Computed values

Calculations on interstitial carbon near the interface between nitrided SiO2 and 4H-SiC(11-20) (position 0.9 Å into a-SiO2 from interface 2, 1 N nearest neighbours at charge +2, 1 H + 1 O + 2 Si nearest neighbours at charge -2) with DFT-r2SCAN (remark: one site in one model; one charge is only metastable; the same calculation in HSE06 missed its lab check) yield a (+2/+1) charge transition level above the VBM of 4H-SiC of -0.49 eV and a (+1/0) charge transition level above the VBM of 4H-SiC of -0.05 eV.